optB88-vdW run on HfZr3Se8 (R-3m), neutral Li interstitial, 24-atom cell, from the pure elements (remark: doubtful: it includes the strain energy of another functional's geometry) finished: E_f = -1.8 eV
MS-B86bl run on NbCrTe5 (P21/m) finished: calculated bandgap energy = 0.0 eV
HSEsol run on In3P2As (C2), (100)-oriented surface, 6.3-Å-thick slab finished: calculated minimum direct band gap = 1.246 eV
MACE-MPA-0 (machine-learned potential) run on tetragonal KBH4, (100)-oriented surface, 4.6-Å-thick slab finished: surface energy = 0.3 J m⁻²
HSE06 run on Sc2Zr3C4 (C2/m), hafnium substitutional on zirconium (HfZr) (6-fold site), substitution level 1/9 finished: energy of substitution = -0.1 eV
r2SCAN+SOC run on InSnSb (R3m), (11-20)-oriented surface, 6.3-Å-thick slab finished: workfunction = 4.1 eV
r2SCAN+D3(BJ) run on Ag2CuSnSe4 (I-42m) finished: density of states within about 0.2 eV of the Fermi energy = 0.530 states/eV per atom
optB88-vdW run on MgScIrPt (P4mm), neutral vacancy on the iridium sublattice (VIr), 32-atom supercell, elemental reference states (remark: doubtful: it includes the strain energy of another functional's geometry) finished: E_f = 1.6 eV
LDA run on Hf6Te7Se5 (Pm) (remark: doubtful: it includes the strain energy of another functional's geometry) finished: formation energy referenced to the R-3m phases of HfSe2 and HfTe2 = 10.88 meV per atom
HSE06 run on ordered CdSe0.6Te0.4 (R3m), (010)-oriented surface, 8.8-Å-thick slab finished: mean nearest-neighbor separation = 2.646 Å, slab thickness between the outermost nuclei = 7.518 Å, shortest interatomic contact = 2.591 Å
PBEsol run on Sc3ZnAl2 (P4/mmm), (110)-oriented surface, 7.0-Å-thick slab (remark: doubtful: the cells may differ in a second way, such as a distortion that only some of them made, so their differences needn't come from the stated change) finished: surface energy = 1.5 J m⁻²
r2SCAN+SOC run on Ta5CN4 (P-6m2), B substituting for N (site 2 of 2), 1 in 16 finished: energy of substitution = 3.4 eV
HSE06 run on Cr3Si4 (I4/mmm), (110)-oriented surface, 8.5-Å-thick slab finished: density of states within about 0.2 eV of the Fermi energy = 0.244 states/eV per atom
HSE12s run on CrZn4 (I4/m), (110) surface, 8.4 Å film finished: calculated bandgap energy = 0.0 eV
PBEsol run on Co2Pd2Ni (I4mm) finished: softest optical mode frequency at q = 0 (negative if unstable) = 107.4 cm⁻¹
r2SCAN run on Cr2TiTa2C5 (R3m), manganese substitutional on titanium (MnTi), substitution level 1/4 (remark: not the ground state) finished: energy of substitution = 2.9 eV
HSE06 run on Cu2CdGeSeTe3 (Cm), (010)-oriented surface, 12.8-Å-thick slab finished: calculated bandgap energy = 1.2 eV
HSE06 run on chalcopyrite AgAlSe2 (I-42d), bismuth substitutional on silver (BiAg), substitution level 1/8 finished: calculated E_LUMO − E_HOMO = 0.933 eV
HSE06 run on LaRhSi2 (C2/c), yttrium substitutional on lanthanum (YLa), substitution level 1/8 finished: density of states within about 0.4 eV of the Fermi energy = 0.403 states/eV per atom
r2SCAN run on Sr8BiSb5 (I-4) finished: density of states within about 0.4 eV of the Fermi energy = 0.736 states/eV per atom
r2SCAN run on ordered GeS0.5Te0.5 (P21/m), (010)-oriented surface, 6.0-Å-thick slab finished: surface energy = 0.3 J m⁻²
PBEsol run on CoNi2Zn (P4/mmm), (110)-oriented surface, 3.6-Å-thick slab finished: magnetic moment per atom = 0.7 μB/atom
r2SCAN run on Zr2Pd9Zn (P4/mmm), titanium substitutional on zirconium (TiZr), substitution level 1/4 finished: density of states within about 0.4 eV of the Fermi energy = 0.485 states/eV per atom
PBEsol run on Co2AuS4 (I41/amd), neutral vacancy on the gold sublattice (VAu), 28-atom supercell, elemental reference states finished: E_f = 0.8 eV